Computed values

r2SCAN ΔSCF on r2SCAN+rVV10 geometries run on bare Cu(111), surface Cu atom (bonded to H and 9 Cu, and to Ge of the adsorbate; 0.1 Å above the adsorbate-free surface's top heavy atom; one of 2 alike) beside reacted Ge2H6 (split into Ge2H5 (on Cu) and H (on Cu)), coverage 1.14 per nm² (remark: its lab check passed, but had no case like this; other products may be lower) finished: Cu 2p3/2 core-level binding energy (CLBE, Fermi-level reference, aligned to one measured peak) = 932.97 eV, Cu 2p3/2 BE shift from the substrate signal = 0.16 eV, initial-state part of BE(Cu 2p3/2) − BE(substrate Cu 2p3/2) = 0.20 eV, screening component of the substrate-referenced copper 2p3/2 binding-energy shift = -0.04 eV